Simulation summary

scandium molybdenum oxide (ScMoO4) in No. 60, temp. 300 K by r2SCAN+U -> lattice thermal conductivity 6.5 W/(m·K), κ_lat without phonon-isotope scattering 6.6 W/(m·K), phonon thermal conductivity κ_ph in grains of size 100 nm 4.8 W/(m·K), lattice heat diffusivity 2.4 mm²/s, volumetric heat capacity at constant volume 2.73 MJ/(m³ K), heat-capacity-weighted anharmonic linewidth (% of frequency) 2.2
intermetallic ZrCu2Zn in No. 225 by r2SCAN -> ħω_max 29 meV